First-principles data

- a-SiO2 (4.1 OH/nm²), Cl atom (bonded to Mo; one of 4 alike) of intact adsorbed MoOCl4, areal coverage of 0.69 per square nanometer: HSE06 ΔSCF on r²SCAN+rVV10 geometries (remark: its lab check passed, but had no case like this; one small patch, and a learned potential made the glass; the surface is metastable, as it has a lower form) Cl 2p3/2 core-electron binding energy (CEBE) from the adsorbate-free substrate's vacuum level on a scale anchored to one measured line 204.82 eV
- a-Al2O3 (7.2 OH/nm²), Cl atom (bonded to Ge; Cl-Ge 2.23 Å) of intact adsorbed GeCl4, areal coverage of 0.90 per square nanometer: PBEsol ΔSCF on r²SCAN+rVV10 geometries (remark: its lab check passed, but had no case like this; one small patch, and a learned potential made the glass; the surface is metastable, as it has a lower form; a bond of the surface opens) Cl 2p3/2 core-electron binding energy (CEBE) from the adsorbate-free substrate's vacuum level on a scale anchored to one measured line 203.73 eV
- hydroxylated m-HfO2(-111) with terminal and bridging OH coverages of 2.3 and 2.3 nm⁻², Cl atom (bonded to Ta, and to Hf of the surface; Cl-Ta 2.53 Å, Cl-surface Hf 2.89 Å) of intact adsorbed TaCl5, areal coverage of 0.76 per square nanometer: r²SCAN ΔSCF on r²SCAN+rVV10 geometries (remark: its lab check passed, but had no case like this; a bond of the surface opens) Cl 2p3/2 core-electron binding energy (CEBE) from the adsorbate-free substrate's vacuum level on a scale anchored to one measured line 203.80 eV
- (2×2)-O_hcp/Ru(0001) at θ_O = 0.25, Cl atom (bonded to 3 Ru of the surface) of reacted SiH2Cl2 (split into ClHSi (on O and Ru), H (on Ru) and Cl (on Ru)), areal coverage of 0.99 per square nanometer: RPBE ΔSCF on r²SCAN+rVV10 geometries (remark: its lab check passed, but had no case like this; other products may be lower) Cl 2p3/2 XPS peak position on a Fermi-referenced binding-energy scale calibrated with one measured line 198.61 eV
- uncovered (110) face of molybdenum, Cl atom (in Cl4W; bonded to W, and to 2 Mo of the surface) of the adsorbed product of the step WCl5 → WCl4* + Cl*, areal coverage of 0.89 per square nanometer: RPBE ΔSCF on r²SCAN+rVV10 geometries (remark: its lab check passed, but had no case like this; the product may have lower forms) Cl 2p3/2 XPS peak position on a Fermi-referenced binding-energy scale calibrated with one measured line 199.25 eV
- Si(100)-(2×1), with one Cl on each dimer atom, surface Cl atom (bonded to Si; level with the adsorbate-free surface's top heavy atom; one of 2 alike) beside reacted GaEt3 (split into C4H10ClGa (with Cl from the slab, with no bond to the surface) and C2H5 (on Si)), coverage 0.85 per nm²: r²SCAN ΔSCF on r²SCAN+rVV10 geometries (remark: its lab check passed, but had no case like this; other products may be lower) Cl 2p3/2 core-electron binding energy (CEBE) from the adsorbate-free substrate's vacuum level on a scale anchored to one measured line 204.54 eV
- Ir(111)-(2×2)-O (θ = 1/4, fcc sites), Cl atom (bonded to Al; one of 2 alike) of intact adsorbed AlCl3, areal coverage of 0.98 per square nanometer: PBEsol ΔSCF on r²SCAN+rVV10 geometries (remark: its lab check passed, but had no case like this) Cl 2p3/2 XPS peak position on a Fermi-referenced binding-energy scale calibrated with one measured line 198.30 eV